Fe3 Ge3 Mn2 (space group No. 63), (001) face; r2SCAN; surface energy γ 1.16 J/m2
Al5 Mn3 Y4 (space group No. 187), (0001) face; r2SCAN; surface energy γ 1.29 J/m2
Nd2 Ni1 O6 Pt1 (space group No. 14), (102̄) face; r2SCAN; surface energy γ 1.62 J/m2
Zr4PtSi4 (space group Amm2), (311) surface; r2SCAN; surface energy γ 1.95 J/m2
Li2V3AlC28S8 (space group R-3), (0001) surface; r2SCAN; surface energy γ 0.05 J/m2
magnesium aluminum oxide (MgAl₂O₄) (space group No. 122), (100) face; r2SCAN; surface energy γ 1.73 J/m2; vs measured: MgAl2O4 (spinel, Fd-3m): mean surface energy 1.8 J/m² (surface enthalpy, average over faces, derived indirectly, oxide melt solution calorimetry)
B1 Fe5 Si2 (space group No. 140), (112) face; r2SCAN; surface energy γ 1.99 J/m2
Cs2RbK6P3 (space group P-3m1), (10-10) surface; r2SCAN; surface energy γ 0.20 J/m2